| Crystal | System | Functional | Remark | Result |
|---|---|---|---|---|
| cleavage of the W–O bond by aqueous F⁻ in the WO2(OH)-OWO2OH cluster model of WO3 | pathway with the entering group first bound to the metal, at 1 M etchant with 6 more explicit waters | r²SCAN-D4/SMD//B3LYP-D4 | this method missed its lab check; the change with temperature is unreliable; the metal has fewer neighbors than in many solids, so may react far more easily than its film; the metal may hold too few waters; ωB97M-V's barriers on metals are below measured ones; forms with a further bridge, which can be much lower, were left out | log10(k_Eyring/s⁻¹) per bond at 80 °C with 1 mol/L etchant 6.4 |
| HF-induced splitting of the Si–N bond in a water-solvated silicon nitride cluster (Si(OH)3-NH2) | with 1 more explicit water and 1 M etchant, adduct-forming associative path | DLPNO-CCSD(T)/CBS//B3LYP-D4 plus ωB97M-V/SMD solvation | this method missed its lab check; the change with temperature is unreliable; another of the molecules may react from a side branch more easily; ωB97M-V's Si-N barriers are far below those from measured etch rates | log10(k_Eyring/s⁻¹) per bond at 80 °C with 1 mol/L etchant 5.6 |
| scission by aqueous HF2⁻ of the Sn–N bond in a Sn(OH)3-NHSn(OH)3 cluster modeling the oxidized surface of tin nitride | pathway with the entering group first bound to the metal, at 1 M etchant with 3 more explicit waters | r²SCAN-D4/SMD//B3LYP-D4 | this method missed its lab check; the change with temperature is unreliable; the metal has fewer neighbors than in many solids, so may react far more easily than its film; the metal may hold too few waters; ωB97M-V's barriers on metals are below measured ones; forms with a further bridge, which can be much lower, were left out | log10(k_Eyring/s⁻¹) per bond at 80 °C with 1 mol/L etchant 1.8 |
| hydrolysis of the Y–O bond in the Y2O3 cluster model YCl2(H2O)-OY(OH)2(H2O) by H2O in aqueous solution | hydrolysis pathway, in pure water, 3 extra water molecules treated explicitly | r²SCAN-D4/SMD//B3LYP-D4 | this method missed its lab check; the change with temperature is unreliable; the metal has fewer neighbors than in many solids, so may react far more easily than its film; the metal may hold too few waters; ωB97M-V's barriers on metals are below measured ones; forms with a further bridge, which can be much lower, were left out | lg(k/s⁻¹) per bond from Eyring theory in pure H2O at 80 °C 5.3; lg(k/s⁻¹) per bond from Eyring theory in pure H2O at 160 °C 6.5 |
| reaction SiH(SiH3)2-SiH3 + F⁻ (Si-Si cleavage, aqueous, Si cluster model) | no additional explicit waters, 1 M etchant, associative pathway | LC-ωPBE-D3(BJ)/SMD//B3LYP-D4 | this method missed its lab check; the change with temperature is unreliable; rough, as its top isn't a saddle; with so few waters the barrier may be far off | log10(k_Eyring/s⁻¹) per bond at 80 °C with 1 mol/L etchant 1.4 |
| aqueous cleavage of the Si-H bond of Si(OSiH3)3-H (a cluster model of silicon's native oxide) by water (helped by ethylenediamine) | 3 extra explicit H2O, [etchant] = 1 M, associative pathway | ωB97M-V/C-PCM//B3LYP-D4 | this method missed its lab check; the change with temperature is unreliable | log10(k_Eyring/s⁻¹) per bond at 80 °C with 1 mol/L etchant 2.4 |
| acid-assisted hydrolytic rupture of the Si–Cl bond in Si(SiH3)3–Cl (a cluster mimicking halogen-etched silicon) by the H3O⁺ ion in aqueous media | 4 extra explicit H2O, [etchant] = 1 M, associative pathway | LC-ωPBE-D3(BJ)/SMD//B3LYP-D4 | this method missed its lab check; the change with temperature is unreliable; probably too high, as the hydronium must stay beside the bond | log10(k_Eyring/s⁻¹) per bond at 80 °C with 1 mol/L etchant 3.6; log10(k_Eyring/s⁻¹) per bond at 160 °C with 1 mol/L etchant 3.4 |
| aqueous cleavage of the Si-O bond of Si(C(CH3)3)(CH3)2-OSiH3 (a cluster model of a silylated oxide or low-k film) by water | +3 explicit H2O, pure H2O, direct, no adduct | r²SCAN-D4/SMD//B3LYP-D4 | this method missed its lab check; the change with temperature is unreliable | lg(k/s⁻¹) per bond from Eyring theory in pure H2O at 80 °C -10.9; lg(k/s⁻¹) per bond from Eyring theory in pure H2O at 160 °C -8.1 |